DFT results

r²SCAN on r²SCAN+rVV10 geometries run on free-standing (111) slab of polar orthorhombic (Pca21) HfO2 with 6 cation layers, P ∥ c, 1×2 supercell of area 90 Å², 2 OH⁻/H⁺ adsorbate pairs on the +/− polar faces, 2 La on Hf sites plus 1 V_O, dopants in the first cation layer at the − face (remark: not checked against measurements; includes a lasting rearrangement of the host) finished: ΔE_sol(La) (hex. La2O3 in, monoclinic HfO2 out) = -1.048 eV per La